Within DFT-PBEsol, intermetallic AuIn2Sn2 (#139) is found to have a V/N of 24.0 A^3/atom.